Computed values

Task: estimate the HSE result for the point defect Cl_P in ordered In0.25Al0.75P in P-43m, cubic (atomically ordered alloy) (remark: the host's gap may be too narrow).
Answer: charge-state transition level (2+/0) referenced to the VBM 1.67 eV and charge-state transition level (2+/0) under the CBM 0.74 eV

Task: estimate the HSE result for the point defect V_Zr in zircon (ZrSiO4) (total spin moment of 1 μB in the -1 charge state and 0 μB in the -2 charge state) (remark: one charge is never the lowest (negative U)).
Answer: charge-state transition level (-/2-) referenced to the VBM 1.48 eV and charge-state transition level (-/2-) under the CBM 4.97 eV

Task: estimate the G₀W₀@r2SCAN + r2SCAN+rVV10 relaxation energies result for the point defect Pb_Cd in hexagonal cadmium monosulfide (remark: spin-orbit coupling matters here, and is left out; not converged with the cell's size; not checked against measurements).
Answer: charge-state transition level (2+/+) referenced to the VBM 0.56 eV and charge-state transition level (+/0) referenced to the VBM 0.98 eV

Q: What does DD-RSH-CAM give for the point defect Be_Mg in ordered Mg0.5Zn0.5O in Pmc2_1, orthorhombic (atomically ordered alloy) (remark: the host's gap may be too wide)?
A: The charge-state transition level (2+/+) referenced to the VBM is 1.16 eV, the charge-state transition level (2+/+) under the CBM is 4.57 eV, the charge-state transition level (+/0) referenced to the VBM is 1.71 eV and the charge-state transition level (+/0) under the CBM is 4.02 eV.

Q: What does G₀W₀@r2SCAN + r2SCAN relaxation energies give for vanadium (V, which isn't a vacancy) on Ta's site in Ta3N5 in Cmcm (on the 8f site with 6 N neighbours at a mean 2.09 Å) (remark: less sure for a partly filled d or f shell; a charge may not be stable; not converged with the cell's size; not checked against measurements)?
A: The charge-state transition level (0/-) referenced to the VBM is 1.60 eV.

Q: What does DD-RSH-CAM give for the point defect Ag_Hf in zircon-type hafnium(IV) silicate (remark: less sure for a partly filled d or f shell)?
A: The charge-state transition level (+/-) referenced to the VBM is 1.70 eV, the charge-state transition level (+/-) under the CBM is 7.19 eV, the charge-state transition level (-/2-) referenced to the VBM is 2.49 eV, the charge-state transition level (-/2-) under the CBM is 6.41 eV, the charge-state transition level (2-/3-) referenced to the VBM is 4.74 eV and the charge-state transition level (2-/3-) under the CBM is 4.15 eV.

Task: estimate the HSE result for the point defect Fe_i in wurtzite beryllium monoxide in P6_3mc, hexagonal (remark: a lower state may be missing; less sure for a partly filled d or f shell; the host's gap may be too narrow; the guest may have taken a host atom's site; this method missed its lab check).
Answer: charge-state transition level (3+/2+) referenced to the VBM 1.59 eV, charge-state transition level (3+/2+) under the CBM 7.97 eV, charge-state transition level (2+/+) referenced to the VBM 4.36 eV, charge-state transition level (2+/+) under the CBM 5.20 eV, charge-state transition level (+/0) referenced to the VBM 6.33 eV and charge-state transition level (+/0) under the CBM 3.23 eV

Q: What does HSE give for Mg_Al-H_i in wurtzite aluminium nitride (total spin moment of 1 μB in the +1 charge state and 0 μB in the 0 charge state)?
A: The charge-state transition level (+/0) referenced to the VBM is 0.11 eV and the charge-state transition level (+/0) under the CBM is 5.48 eV.

Task: estimate the HSE06 on r2SCAN geometries result for an extra lanthanum atom in a low-density model of amorphous SiO2 (cell average, taking the minimum-energy configuration from each cell) (remark: not checked against measurements; the glass is a bond-switching model).
Answer: charge-state transition level (2+/+) referenced to the VBM 2.78 eV and charge-state transition level (+/0) referenced to the VBM 5.84 eV

Q: What does r²SCAN give for S_C-V_C in 4H-carborundum (C(h)–C(h) pair, M = 1 μB (q = +1), M = 0 μB (q = 0)) (remark: this method missed its lab check)?
A: The charge-state transition level (+/0) referenced to the VBM is 1.29 eV and the charge-state transition level (+/0) under the CBM is 1.32 eV.

Q: What does HSE give for the point defect Hf_Al in ordered Ga0.875Al0.125As in F-43m, cubic (atomically ordered alloy) (remark: spin-orbit coupling matters here, and is left out; less sure for a partly filled d or f shell; this method missed its lab check)?
A: The charge-state transition level (+/0) referenced to the VBM is 1.34 eV and the charge-state transition level (+/0) under the CBM is 0.14 eV.

Task: estimate the HSE result for Si on S's site in free-standing monolayer 1T-ZrS2 (remark: depends on the cell's size; one charge is never the lowest in HSE06 (negative U); such values missed their lab check).
Answer: charge-state transition level (0/-) referenced to the VBM 1.96 eV, charge-state transition level (0/-) under the CBM 0.10 eV and charge-state transition energy E(0/-1) on the absolute vacuum scale -5.15 eV

Task: estimate the HSE result for the point defect P_O in trigonal yttrium oxide fluoride (remark: an unsure finite-size correction; the host's gap may be too narrow; not checked against measurements).
Answer: charge-state transition level (7+/5+) referenced to the VBM 2.65 eV and charge-state transition level (7+/5+) under the CBM 3.99 eV

Task: estimate the PBEsol on r2SCAN geometries result for H-free amorphous silicon oxycarbide (9% C) with one extra Rh atom (cell average, taking the minimum-energy configuration from each cell) (remark: not checked against measurements; the glass is a bond-switching model).
Answer: charge-state transition level (0/-) referenced to the VBM 2.54 eV

Task: estimate the r2SCAN with HSE06 band edges result for vanadium substituting for gallium in ordered Ga0.75Al0.25P in P-43m, cubic (atomically ordered alloy) (remark: less sure for a partly filled d or f shell; this method missed its lab check).
Answer: charge-state transition level (+/0) referenced to the VBM 0.14 eV, charge-state transition level (+/0) under the CBM 2.15 eV, charge-state transition level (0/-) referenced to the VBM 1.80 eV and charge-state transition level (0/-) under the CBM 0.48 eV

Task: estimate the HSE result for Be on In's site next to Mg on In's site in zinc-blende InP in F-43m (in its lowest form at each charge) (remark: the pair may not be bound).
Answer: charge-state transition level (0/2-) referenced to the VBM 0.29 eV, pressure coefficient of ε(0/-2) − EV -52 meV/GPa and d(EC − ET)/dp, 0/-2 level 141 meV/GPa

Q: What does HSE give for copper incorporated on the boron sublattice in cubic boron arsenide (net spin 2 μB at charge 0 and 1 μB at charge -1) (remark: the spin is unsure)?
A: The charge-state transition level (0/-) referenced to the VBM is 0.43 eV and the charge-state transition level (0/-) under the CBM is 1.40 eV.

Q: What does G₀W₀@r2SCAN + r2SCAN relaxation energies give for the point defect K_Ge in zincblende Ge0.5Si0.5 (remark: not converged with the cell's size; a charge may not be stable; not checked against measurements)?
A: The charge-state transition level (+/0) referenced to the VBM is 0.12 eV.

Q: What does HSE give for O_N-V_Ga in wurtzite gallium mononitride in P6_3mc, hexagonal (total spin moment of 1 μB in the +1 charge state and 2 μB in the 0 charge state) (remark: the spin is unsure; may be a broken-symmetry spin state)?
A: The charge-state transition level (+/0) referenced to the VBM is 0.85 eV and the charge-state transition level (+/0) under the CBM is 2.36 eV.

Task: estimate the r2SCAN+rVV10 with HSE06 band edges result for the point defect Al_Sb in stibnite diantimony trisulfide (4c site, 5-fold coordinated by sulfur, average site–S distance 2.70 Å) (remark: a charge may not be stable; a lower state may be missing).
Answer: charge-state transition level (0/2-) referenced to the VBM 1.53 eV and charge-state transition level (0/2-) under the CBM 0.30 eV

Task: estimate the DD-r2SCAN result for C on Si's site next to interstitial F in diamond cubic Si in Fd-3m (net spin 1 μB at charge 0 and 0 μB at charge -1, in a metastable form at charge -1) (remark: one charge is never the lowest (negative U); one charge would lose its carrier to a band).
Answer: charge-state transition level (0/-) referenced to the VBM 1.21 eV and charge-state transition level (0/-) under the CBM -0.06 eV

Q: What does r²SCAN give for Al_Zr-C_O in monoclinic zirconium(IV) oxide (ground-state structure at each charge state q) (remark: not checked against measurements)?
A: The charge-state transition level (3+/2+) referenced to the VBM is 2.28 eV, the pressure coefficient of ε(+3/+2) − EV is -8 meV/GPa and the d(EC − ET)/dp, +3/+2 level is 9 meV/GPa.

Q: What does DD-r2SCAN give for P_Si-O_i in beta-trisilicon tetranitride (total spin moment of 1 μB in the 0 charge state and 0 μB in the -1 charge state) (remark: it has rearranged away from the named sites)?
A: The charge-state transition level (0/-) referenced to the VBM is 2.28 eV and the charge-state transition level (0/-) under the CBM is 4.68 eV.

Task: estimate the HSE result for Ti substitutional at the S site of freestanding single-layer 1T-HfS2 (remark: the same atoms are lower as another defect; such values missed their lab check).
Answer: charge-state transition level (+/0) referenced to the VBM 1.88 eV, charge-state transition level (+/0) under the CBM 0.30 eV, charge-state transition energy E(+1/0) on the absolute vacuum scale -5.18 eV, charge-state transition level (0/-) referenced to the VBM 2.27 eV, charge-state transition level (0/-) under the CBM -0.08 eV and charge-state transition energy E(0/-1) on the absolute vacuum scale -4.79 eV